| formula | space group | theory | result |
|---|---|---|---|
| GePtZr | F$\bar{4}$3m | GGA-PBEsol | electron effective mass 1.11 electron masses |
| Mg$_2$SeTe$_2$Zn | I$\bar{4}$m2 | TASK | electron effective mass 0.23 electron masses |
| Al$_2$As$_7$Ga$_2$In$_3$ | I$\bar{4}$m2 | DD-PBE0+SOC | calculated smallest direct gap 0.678 eV |
| MgCdGe2P4 | I-4 | PET-OMat-S (machine-learned potential) | lowest optical phonon at the zone centre (negative if imaginary) 79.39 cm⁻¹ |